hydrogen-covered Si(001) with a (2×1) reconstruction, reaction GeCl2(g) + H* → GeHCl2* (insertion in a surface bond) at a surface Ge atom next to Si, simulation cell of area 2.36 nm² / transition-state theory on r²SCAN+rVV10 (remark: not checked against measurements) / log10 of the rate constant of crossing the barrier in s⁻¹ (from the adsorbed state, 800 °C): 6.9 / log10 of the rate constant of crossing the barrier in s⁻¹ (from the adsorbed state, 1000 °C): 7.8
gas-phase formation of In(SiH₃)F₂ and HF from InF₃ and SiH₄ by silylation / ωB97X-D3(BJ) / reaction entropy at 298 K and 1 bar: 13.4 J/(mol K) / zero-point contribution to the reaction enthalpy: 2.7 kJ/mol
a free-standing (-101) film of 8 cation layers cut from monoclinic (P21/c) HfO2, at -3% biaxial strain, bare / HSE06 on r²SCAN+rVV10 geometries (remark: not checked against measurements) / surface energy (mean of both faces, relative to the equally strained crystal): 1.39 J/m2 / energy relative to the bulk monoclinic (P21/c) phase without strain: 420.3 meV per cation / energy of the equally strained crystal that it was cut from relative to the bulk monoclinic (P21/c) phase without strain: 66.9 meV per cation / magnitude of the difference between its faces' vacuum levels: 0.00 eV
Al₀.₆₇Sc₀.₃₃N, layered hexagonal, buckling suppressed by constraint, Ga dopant on 8.33% of cation sites, epitaxially strained to the (0001) plane of the wurtzite phase at +3% biaxial strain, single Al₂₈Sc₁₆Ga₄N₄₈ SQS / r²SCAN+rVV10 / volume per cation site: 21.51 Å³ / c/a ratio: 1.305 / mean in-plane stress (positive if tensile): -8.6 GPa
isolated neutral Ga–Cd atom pair, lowest-lying state found, measured from the free-atom dissociation limit / scalar-relativistic MP2 (remark: not checked against measurements) / interaction energy (1.4 Å apart): 27.94 eV / interaction energy (1.5 Å apart): 18.25 eV / interaction energy (1.6 Å apart): 11.95 eV / interaction energy (1.8 Å apart): 5.001 eV / interaction energy (2 Å apart): 1.938 eV / interaction energy (2.2 Å apart): 0.576 eV
normal spinel magnesium aluminate, Mo_Al / DD-RSH-CAM (remark: a charge may not be stable) / lowest stable charge: -2 e
*HCOOH → *CHOH + *O over Mo(321) / RPBE//rev-vdW-DF2 / activation barrier from the adsorbed reactant: 0.89 eV / energy of the transition state relative to the gas-phase reactant: -0.18 eV
an isolated pair of neutral C and Ba atoms, lowest electronic state found, relative to the separate atoms / scalar-relativistic LDA (remark: not checked against measurements) / interaction energy (1 Å apart): 59.68 eV / interaction energy (1.1 Å apart): 35.90 eV / interaction energy (1.2 Å apart): 20.84 eV / interaction energy (1.3 Å apart): 11.48 eV / interaction energy (1.4 Å apart): 5.654 eV / interaction energy (1.5 Å apart): 1.992 eV
Ga atom inserted into amorphous SiBCN containing 8% H, q = +3, midgap Fermi level, mean over the most stable site in each supercell / DFT (r2SCAN) (remark: not checked against measurements; the glass is a bond-switching model; the guest binds to a flaw of the glass in some cells; the glass settled further in some cells) / solution energy (against bulk Ga): 2.65 eV / solution energy (against a free Ga atom): -0.19 eV
single Bi atom on unsupported 1H-phase WSe₂ monolayer with one substitutional O at an upper-face Se site, adatom arriving from the upper side, at its relaxed position, 81-atom periodic layer / HSE06+rVV10 on r²SCAN+rVV10 geometries / highest filled level relative to the vacuum (on the atom's side): -5.41 eV / lowest empty level relative to the vacuum (on the atom's side): -3.58 eV
amorphous In-Ga oxide (In:Ga = 2:1), In atom (neighbours O at 2.09, 2.14, 2.18, 2.26 and 2.31 Å; nearest metal Ga at 3.18 Å; 2.24 Å from the defect) at an O vacancy (charge +1; the missing O was bonded to 2 In and 1 Ga; nearest metals Ga at 1.8 Å, In at 2.2 Å, In at 2.6 Å, In at 3.2 Å and In at 3.4 Å) / DFT (r2SCAN) (remark: not checked against measurements; a learned potential made the glass; it may ionize in a larger cell; this method's Ga and In couplings were 30 to 70% too small in two measured radicals; the isotropic part lacks core polarization; this form is never the stable one in HSE06) / isotropic ¹¹⁵In hyperfine coupling: 795 MHz / principal ¹¹⁵In hyperfine value (smallest in size): 768 MHz / principal ¹¹⁵In hyperfine value (middle in size): 770 MHz / principal ¹¹⁵In hyperfine value (largest in size): 848 MHz
gaseous Sb(tBu)Cl2 / PBE0-D3(BJ) / Sb-C distance (centre to ligand): 2.187 Å / Sb-Cl distance (centre to ligand): 2.354 Å / intrinsic atomic orbital charge on the central Sb: 0.92 e / Bader charge on the central Sb: 1.37 e
gas-phase dissociative ionization e⁻ + iPrOH → (CH3)2COH⁺ + H + 2 e⁻, parent molecule: isopropanol / CCSD(T)//ωB97X-D3(BJ) / thermochemical threshold energy at 0 K: 10.16 eV
Ta(cyclo[CCHCHCHCH])(CO)4 adsorbed on Si-terminated TaSi2(10-12) / rev-vdW-DF2 (remark: the surface itself rearranges) / net Bader charge on the adsorbate: -3.43 e / work function change on adsorption (one adsorbate per 2.04 nm²): -0.56 eV / highest harmonic wavenumber of the adsorbate: 3148 cm-1
an isolated pair of neutral Hg and Tl atoms, lowest electronic state found / scalar-relativistic r²SCAN / highest occupied orbital energy (0.45 Å apart): -3.23 eV / highest occupied orbital energy (0.5 Å apart): -3.62 eV / highest occupied orbital energy (0.6 Å apart): -2.89 eV / highest occupied orbital energy (0.7 Å apart): -2.95 eV / highest occupied orbital energy (0.8 Å apart): -3.69 eV / highest occupied orbital energy (0.9 Å apart): -5.03 eV
clean Si(001)-(2×1) with a subsurface Ga atom under the reaction site, reaction PH3(g) → PH2* + H* (dissociative adsorption) at the two atoms of one dimer (bare Si and bare Si), surface supercell of 2.36 nm² / RPBE//r²SCAN+rVV10 (remark: r2SCAN+rVV10 missed its lab check on barriers; the adsorbed state is at another site) / activation barrier (from the adsorbed state): 0.68 eV